PBE+D3(BJ) predicts that the (11-20) surface of AgBiAsI [R3m] (12.5 Å film) (remark: doubtful: it includes the strain energy of another functional's geometry) has a surface energy σ of 0.42 J/m2.

DFT-r2SCAN gives ThAl3 [P6_3/mmc, #194] a computed E_gap of 0.00 eV. As measured, it has a band gap of 0 eV (a metal, no gap).

WC predicts that the (10-10) facet of HfTa2C3 [P-3m1, #164] (11.0 Å film) has a DOS near EF (about ±0.2 eV) of 0.278 states/eV per atom.

DFT-PBE gives a sheet of ordered GeS0.5Se0.5 [P2_1/m, #11] (2 layers) a conduction band minimum below the vacuum level of 3.47 eV.

DFT-r2SCAN predicts that the Ti_{Zr} defect in BeZrB [P-6m2, #187] (1 in 8) has a DOS near EF (about ±0.4 eV) of 0.389 states/eV per atom.

rVV10 gives SnPbGe2Se2S2 [Pm] an atomic volume of 25.6 Å3/atom.

DFT-PBEsol predicts that the neutral V_{Mg} defect in wurtzite magnesium oxide [P6_3mc, #186] (48-atom cell) has an average nearest-neighbor outward relaxation at the defect site of 0.233 Å and a greatest distance moved by any host atom of 0.316 Å.

vdW-DF-cx predicts that the neutral V_{Nb} defect (site 1 of 4) in TiNb2AlC2 [P3m1, #156] (48-atom cell) has a DOS near EF (about ±0.4 eV) of 0.355 states/eV per atom.

DFT-PBEsol predicts that the (11-20) facet of ordered Cd0.5Mg0.5S [P3m1, #156] (6.1 Å film) has a surface energy σ of 0.52 J/m2.

DFT-PBE predicts that silicon diselenide [Fdd2, #43] has a heat of formation of -0.44 eV per atom. In experiments on SiSe2 (phase not stated), the formation enthalpy is -177.6 kJ/mol, or -0.6136 eV/atom (single crystal, 298.15 K, fluorine combustion calorimetry).

DFT-HSE06 predicts that the neutral V_{O} defect (site 2 of 2) in ordered Hf0.5Zr0.5GeO4 [I-4, #82] (24-atom cell) has a computed maximum bandgap in the neighbourhood of the Fermi energy of 3.804 eV and a computed HOMO-LUMO energy gap ΔEHL of 3.804 eV.

DFT-PBEsol predicts that the neutral Al_{Sb} defect in In2AlSbAs2 [I-4m2, #119] (under -3% of biaxial strain in the (001) plane (on the ordered crystal's own axes), 30-atom cell) has a computed HOMO-LUMO energy gap ΔEHL of 0.000 eV.

rSCAN predicts that the P_{B} defect in LiRhB2 [P-6m2, #187] (1 in 12) (remark: doubtful: it includes the strain energy of another functional's geometry) has a substitution energy E_sub of 1.02 eV.

DFT (LDA) predicts that the Bi_{Te} defect (next to 3 Sc) in ScSbSeTe2 [R3m, #160] (1 in 14) (remark: doubtful) has a DOS near EF (about ±0.4 eV) of 0.153 states/eV per atom.

MACE-MPA-0 (machine-learned potential) gives the neutral V_{Sn} defect in Cu3Sn [P6_3/mmc, #194] (24-atom cell, Sn-rich) a defect formation enthalpy ΔHf of 1.41 eV.

r²SCAN+rVV10 predicts that the neutral V_{S} defect (next to 1 Pt and 2 Sn) in SnPtS2Se2 [Pm, #6] (24-atom cell) has a computed maximum bandgap in the neighbourhood of the Fermi energy of 0.728 eV and a computed HOMO-LUMO energy gap ΔEHL of 0.728 eV.

PET-MAD-S 1.6 (machine-learned potential) predicts that PtCuAl3 [P3m1, #156] has a C44 of 70.98 GPa.

DFT-PBE gives the neutral V_{Al} defect (6-fold site) in alumina [R3m, #160] (35-atom cell) an average nearest-neighbor outward relaxation at the defect site of 0.252 Å and a greatest distance moved by any host atom of 0.269 Å.

DFT-r2SCAN predicts that the (100) facet of dicesium trisulfide [Cmc2_1, #36] (11.4 Å film) has an average nearest-neighbor distance of 2.623 Å, a film thickness (nucleus to nucleus) of 10.84 Å and a min. internuclear distance of 2.059 Å.

DFT-PBEsol gives Zr2CSe [R-3m, #166] (remark: doubtful) a DOS near EF (about ±0.4 eV) of 0.312 states/eV per atom.

DFT-PBE predicts that the (11-20) facet of Sn2GeSeTe2 [P3m1, #156] (8.7 Å film) has a conduction band minimum below the vacuum level of 3.99 eV.

DFT-PBEsol predicts that mercury gallium selenide [C2, #5] has a hole effective mass (harmonic mean over directions) of 0.211 m_e.

DFT (LDA) gives a sheet of PbGeO2 [Pc, #7] (1 layer) a heat of formation of -1.27 eV per atom.

DFT-PBEsol predicts that the Fe_{Ir} defect in face-centered cubic iridium (1 in 27) has a substitution energy E_sub of -0.26 eV.